ZrMo3Fe3Ge6 [Cmm2], +1.2% shear strain between [010] and [100] / DFT-PBE (remark: not the ground state) / mean nearest-neighbor separation 2.606 Å / shortest Ge–neighbor distance in the first coordination shell 2.551 Å / longest Ge bond length in the first coordination shell 2.892 Å
cubic spinel CdIn₂O₄, ε_biax = +2.25% in the (110) plane, all other strains zero / DFT-PBE / mean nearest-neighbor separation 2.239 Å / shortest In–neighbor distance in the first coordination shell 2.230 Å / longest In bond length in the first coordination shell 2.248 Å
SnBi₂Te₄, atomically thin sheet / DFT (LDA) / mean nearest-neighbor separation 3.061 Å / separation of the outermost nuclei along the surface normal 11.11 Å / unit cell dimension a 4.344 Å / mean bond length between the Bi site and its 6 nearest neighbours 3.125 Å
orthorhombic Sn₄SSe₃ [Pmm2, no. 25], in the Pb₄SSe₃ lattice / r²SCAN+rVV10 / mean nearest-neighbor separation 2.854 Å / mean bond length between the Sn site and its 6 nearest neighbours 3.062 Å
rhombohedral Ga₂Se₂Te [R3m, no. 160], in the Sb₂Se₂Te lattice / rev-vdW-DF2 / mean nearest-neighbor separation 2.753 Å / mean bond length between the Ga site and its 6 nearest neighbours 2.835 Å
stannite Cu₂CdSnSe₄ [I4̄2m, no. 121], ε_biax = +1% in the (001) plane, all other strains zero / DFT-PBEsol / mean nearest-neighbor separation 2.464 Å / shortest Sn–neighbor distance in the first coordination shell 2.602 Å / longest Sn bond length in the first coordination shell 2.602 Å
InAl₂GaSe₆, atomically thin sheet, biaxial strain ε∥ = +2.4% / DFT-PBE / mean nearest-neighbor separation 2.470 Å / separation of the outermost nuclei along the surface normal 6.127 Å / shortest In–neighbor distance in the first coordination shell 2.679 Å / longest In bond length in the first coordination shell 2.775 Å
FeVSe₂Te₂, atomically thin sheet / DFT-PBEsol / mean nearest-neighbor separation 2.447 Å / separation of the outermost nuclei along the surface normal 3.385 Å / unit cell dimension a 3.398 Å / b 5.669 Å / mean bond length between the Se site and its 3 nearest neighbours 2.420 Å
Ag5Al3 [C2], on the lattice of Mg5Al3 / DFT (LDA) / mean nearest-neighbor separation 2.916 Å / mean bond length between the Ag site and its 12 nearest neighbours 3.018 Å
tetragonal MgZnO₂ [P4/mmm, no. 123], ε_biax = -2.25% in the (100) plane, all other strains zero / DFT-PBE / mean nearest-neighbor separation 2.097 Å / shortest Zn–neighbor distance in the first coordination shell 2.097 Å / longest Zn bond length in the first coordination shell 2.126 Å
orthorhombic InGa₂Sb₂As [Imm2, no. 44], in the InAl₂Sb₂As lattice / DFT-PBEsol / mean nearest-neighbor separation 2.562 Å / mean bond length between the Ga site and its 4 nearest neighbours 2.611 Å
macedonite (PbTiO₃), ε_biax = -1.5% in the (110) plane, all other strains zero / DFT-PBEsol / mean nearest-neighbor separation 1.999 Å / shortest Pb–neighbor distance in the first coordination shell 2.518 Å / longest Pb bond length in the first coordination shell 2.769 Å